Computed values

Ru(CH2CHCHCH) adsorbed on Ru(0001) precovered with 11.8 O per nm² (1.02 nm² cell) was studied in RPBE//rev-vdW-DF2 (remark: the same calculation in rev-vdW-DF2 missed its lab check on clean surfaces; it binds differently on the clean surface), where its ΔΔE_ads vs. clean surface (positive = weaker binding) equals 1.23 eV. H₂ on O/Mo(321) at an O precoverage of 10.8 atoms/nm² (lateral cell area: 1.11 nm²) was studied in optB88-vdW//rev-vdW-DF2 (remark: the same calculation in rev-vdW-DF2 missed its lab check on clean surfaces; it may split as it lands; it binds differently on the clean surface), where its ΔΔE_ads vs. clean surface (positive = weaker binding) equals -0.01 eV.